Q: What does r²SCAN ΔSCF on r²SCAN+rVV10 geometries give for an S atom (bonded to H and C, and to Ge of the surface) of intact adsorbed BuSH on bare Ge(100), with buckled dimers (p(2×2)) (coverage 0.78 per nm²) (remark: not checked against measurements)?
A: The initial-state part of the S 2p3/2 shift (relative to S bonded to H and C in gaseous BuSH) is 2.55 eV.